DFT results

Crystal & Symmetry & Case & Theory & Result \\
\hline
MgOY$_{3}$ & Pm$\bar{3}$m & on the lattice of MgSc3O & HSE06 & N(E) within ~0.2 eV of E$_{F}$ 0.448 states/eV per atom \\
AlIrZn$_{2}$ & I$\bar{4}$m2 & - & LDA & N(E) within ~0.2 eV of E$_{F}$ 0.310 states/eV per atom; average electron speed at the Fermi level 5.975 10⁵ m/s \\